The Ta_Si defect in beta-Si3N4 (N↑ − N↓ equivalent to 1 μB at q = 0 and 0 μB at q = -1) was studied in HISS (remark: the spin is unsure; a lower electronic state was found; such barriers missed their lab check, and real ones can be far lower), where its classical electron capture barrier at charge 0 from the configuration coordinate diagram equals 0.18 eV and its Marcus barrier for conduction-band electron capture by the 0 charge state equals 0.05 eV.
Within RPBE//rev-vdW-DF2, SiHI adsorbed on Si-terminated C54-TiSi2(111) (remark: the same calculation in rev-vdW-DF2 missed its lab check) is found to have a formation energy w.r.t. SiH4(g) + HI(g) + H2(g) of -0.82 eV.
O interstitial in amorphous In-Ga-Zn-O (In:Ga:Zn = 10:1:1) (at a site where it rests at charge 0 as a peroxide ion, with O bonded to In at 2.24 Å, Ga at 2.26 Å, In at 2.27 Å, and O bonded to In at 2.14 Å, In at 2.29 Å, Fermi level at the conduction band minimum, against ½O2) was studied in HISS (remark: a learned potential made the glass; not checked against measurements, and a related check on crystals missed; one site in one model), where its formation energy of the defect in the 0 charge state equals 1.04 eV and its formation energy of the defect in the -2 charge state equals -0.97 eV.
A Ga atom (neighbours O at 1.83, 1.85 and 1.85 Å; H at 1.71 Å; nearest metal In at 2.95 Å; 1.71 Å from the defect) at an O vacancy holding one H (charge +1; as H on metal; the missing O was bonded to 2 In, 1 Ga and 1 Zn; nearest metals Ga at 2.0 Å, In at 2.0 Å, In at 2.5 Å, Zn at 2.8 Å and Zn at 3.5 Å) in amorphous InGaZnO4 of low density (4.75 g/cm³) was studied in HSE06 on r2SCAN geometries (remark: such values missed their lab check; a learned potential made the glass), where its ⁷¹Ga C_Q equals 17.9 MHz and its electric field gradient asymmetry parameter equals 0.31.
Within transition-state theory on rev-vdW-DF2//r2SCAN+rVV10, the reaction C2H3O2* + H2 → AcOH + H* at a full inhibitor layer of acetic acid (bound by AcOH + OH* → C2H3O2* + H2O; 4.5 per nm²) on hydroxylated m-ZrO2(-111) with 4.5 × 10¹⁴ bridging OH/cm² (surface cell area 1.33 nm², p = 10 Pa) (remark: r2SCAN+rVV10 missed its lab check on layers' densities and losses; an unconfirmed saddle; the loss may only thin the layer; with estimated vibrations) is found to have a common logarithm of the net per-site reaction rate in s⁻¹ at 150 °C, competition from other reactions ignored of -18.0, a common logarithm of the net per-site reaction rate in s⁻¹ at 250 °C, competition from other reactions ignored of -13.1, a common logarithm of the net per-site reaction rate in s⁻¹ at 350 °C, competition from other reactions ignored of -9.8 and a common logarithm of the net per-site reaction rate in s⁻¹ at 450 °C, competition from other reactions ignored of -7.4.
Within ωB97X-D3(BJ), gaseous Cu(nacnac)(CO) (name: carbonyl(N,N'-dimethyl-2,4-pentanediiminato)copper) is found to have a central atom–ligand distance d(Cu–N) of 1.933 Å, a central atom–ligand distance d(Cu–C) of 1.815 Å, a C-Cu-N bond angle (min.) of 129 degrees, a widest C–Cu–N angle of 130 degrees and a N-Cu-N bond angle of 101 degrees.
Trichloro(cyclopentadienyl)hafnium adsorbed on a full inhibitor layer of butanethiol (bound by BuSH → C4H9* + S* + ½ H2; 2.7 per nm²) on clean W(110) (cell footprint 1.48 nm²) was studied in transition-state theory on rev-vdW-DF2//r2SCAN+rVV10 (remark: not checked against measurements; with estimated vibrations), where its Ea(molecular desorption, 250 °C) in the Arrhenius rate law equals 0.56 eV, its common logarithm of k_des in s⁻¹ for the molecularly adsorbed species leaving intact at 150 °C equals 11.0 and its common logarithm of k_des in s⁻¹ for the molecularly adsorbed species leaving intact at 250 °C equals 12.3.
Within ωB97M-V/SMD//B3LYP-D4, the aqueous cleavage of the Si-Br bond of Si(SiH3)3-Br (a cluster model of silicon after a halogen's etch) by water (helped by NH4⁺) (1 M etchant, 3 more waters treated explicitly, associative channel) (remark: this method missed its lab check) is found to have an electronic complexation energy (reactant complex minus separated reactants) of -33.2 kJ mol⁻¹, an electronic energy of TS1 (Si–O bond formation) relative to the isolated reactants of -30.6 kJ mol⁻¹, an electronic energy of the adduct intermediate relative to the separated reactants of -47.7 kJ mol⁻¹, an E_elec(TS2, Si–Br breaking and H transfer) − E_elec(separated reactants) of -39.3 kJ mol⁻¹ and an electronic energy ΔE of the product complex referenced to the free reactants of -53.2 kJ mol⁻¹.